Calculated properties

Within RPBE//r2SCAN+rVV10, the reaction Hf(OCH3)3* + F* + Si(CH3)3(OCH3)(g) → Hf(OCH3)4* + SiF(CH3)3(g) at a top Hf atom (originally bonded to 6 F) on (-111) HfF4 (1.78 nm² cell) (remark: not checked against measurements; a state may be metastable) is found to have a ΔE_rxn for the ligand-uptake step of 0.32 eV.